First-principles data

compound & system & functional & ⁶⁹Ga nuclear quadrupole coupling eQV_zz/h [MHz] & net spin within the atom's Voronoi cell [electrons] \\
\hline
wurtzite gallium(III) nitride & rhodium on the gallium site (Rh$_\text{Ga}$), charge +1, spin 1/2, about C1 symmetry, nucleus: Ga with 4 N at 1.93 to 1.94 Å, 3.27 Å from the atom with the most spin & DD-PBE0 on HSE06 geometries & 8.32 & 0.011 \\